diamond cubic elemental silicon (Fd-3m, no. 227), Mn<sub>i</sub>, charge 0, spin 3/2, about C3v symmetry, nucleus: Si with 4 Si at 2.32 to 2.35 Å, 4.8 Å from the atom with the most spin
functional: HSE06
remark: the isotropic part lacks core polarization
principal ²⁹Si hyperfine value (smallest in size): -6.71 MHz
principal ²⁹Si hyperfine value (middle in size): -6.71 MHz
principal ²⁹Si hyperfine value (largest in size): -9.70 MHz

4H-SiC (P63mc), Mg on Si's site next to a vacancy of C, 4H polytype, charge -1, spin 1/2, on the hexagonal site of C and the quasi-cubic site of Si, about Cs symmetry, nucleus: Si with 3 C at 1.87 to 1.91 Å, 3.2 Å from the atom with the most spin, mean of 2 alike
functional: HSE06
remark: the isotropic part lacks core polarization
principal ²⁹Si hyperfine value (smallest in size): -53.8 MHz
principal ²⁹Si hyperfine value (middle in size): -56.2 MHz
principal ²⁹Si hyperfine value (largest in size): -83.6 MHz

disilicon dinitride oxide (Cmc2<sub>1</sub>, no. 36), Zn<sub>Si</sub>, charge 0, spin 1, about C1 symmetry, nucleus: Si with 1 O at 1.61 Å and 3 N at 1.71 to 1.74 Å, 1.74 Å from the atom with the most spin
functional: HSE06
remark: the isotropic part lacks core polarization
principal ²⁹Si hyperfine value (smallest in size): 14.4 MHz
principal ²⁹Si hyperfine value (middle in size): 14.6 MHz
principal ²⁹Si hyperfine value (largest in size): 15.1 MHz

β-trisilicon tetranitride (P6<sub>3</sub>/m, no. 176), Va<sub>Si</sub>-Va<sub>N</sub>, charge 0, spin 1/2, on the N site with 3 Si at a mean 1.73 Å, about Cs symmetry, nucleus: Si with 4 N at 1.70 to 1.77 Å, 3.41 Å from the atom with the most spin, mean of 2 alike
functional: HSE06
remark: the isotropic part lacks core polarization
principal ²⁹Si hyperfine value (smallest in size): 1.62 MHz
principal ²⁹Si hyperfine value (middle in size): 2.66 MHz
principal ²⁹Si hyperfine value (largest in size): 2.86 MHz

zinc-blende SiGe (F-43m), interstitial Fe, an ordered alloy, charge 0, spin 1, about Td symmetry, nucleus: Si with 4 Ge at 2.40 to 2.42 Å and 1 Fe at 2.42 Å, 2.42 Å from the atom with the most spin, mean of 4 alike
functional: HSE06
remark: the isotropic part lacks core polarization
principal ²⁹Si hyperfine value (smallest in size): 1.77 MHz
principal ²⁹Si hyperfine value (middle in size): 1.77 MHz
principal ²⁹Si hyperfine value (largest in size): 7.48 MHz

low quartz (silicon dioxide), Sc<sub>Si</sub>, charge 0, spin 1/2, about C1 symmetry, nucleus: Si with 4 O at 1.59 to 1.63 Å, 4.18 Å from the atom with the most spin
functional: HSE06
remark: HSE06, which gave the structure, may spread the hole too far; the isotropic part lacks core polarization
principal ²⁹Si hyperfine value (smallest in size): 3.01 MHz
principal ²⁹Si hyperfine value (middle in size): 4.09 MHz
principal ²⁹Si hyperfine value (largest in size): 4.22 MHz